Calculated properties

According to PBEsol, SrAg2GaSn in Imm2 (remark: without LO-TO splitting) has a highest zone-center phonon of 205 cm-1. According to r2SCAN, BaSr₂Pb₃S₆ in No. 12 (remark: without LO-TO splitting) has a highest zone-center phonon of 244 cm-1. At the MACE-MPA-0 (machine-learned potential) level, CrB-type YSi in Cmcm (+1.5% biaxial strain in the (100) plane) (remark: without LO-TO splitting) shows a highest zone-center phonon of 275 cm-1. According to PET-OMat-S (machine-learned potential), CoCuSn2 in P-3m1 (remark: without LO-TO splitting) has a highest zone-center phonon of 229 cm-1.